Crystal, Symmetry, System, Method, Formation energy with Fermi level in mid gap [eV]
RhSbS3, Pnma, "S vacancy (V_S), 4c position, (x, y, z) = (0.17, 0.25, 0.49), growth chemical potentials minimizing the defect's E_form", r2SCAN with HSE06 band edges, 1.64